First-principles data

We ran r2SCAN+rVV10 on the reaction Ga-O + CH3OH → Ga-OCH3 + H-O of one molecule with one Ga-O bond in non-crystalline InGaZnO4 (at one 1.91 Å bond picked for a low transition state, with the attacked Ga bonded to 5 O, and the leaving O to 2 Ga and 1 In at angles of 104° and 105° to the bond, at the transition state) (remark: a learned potential made the glass; other bonds change too) and found that its distance from the attacked Ga to the leaving O is 2.15 Å, its distance from the attacked Ga to the molecule's O is 2.50 Å, its distance from the molecule's O to the transferred H is 1.29 Å and its distance from the leaving O to the transferred H is 1.11 Å.